## monoclinic (P21/c) HfO2 with Mg on 6.25% of the cation sites and compensating vacancies on 3.12% of the O sites, clamped to the polar phase's (111) plane at +2% biaxial strain, in its own lowest orientation, one quasi-random Hf30Mg2O62 cell
HSE06 on r2SCAN+rVV10 geometries results
remark: not checked against measurements
energy relative to the polar Pca21 film: 6.4 meV per formula unit

## gas-phase abstraction Ru(cymene)(tmm) + F → Ru(cyclo[C(C(CH3)2)CHCHC(CH3)CHCH])(tmm) + HF, cymene: p-cymene, tmm: trimethylenemethane
ωB97M-V//ωB97X-D3(BJ) results
remark: this method missed its lab check on activation energies
activation enthalpy at 298 K (from separated reactants, doublet path): -147.8 kJ/mol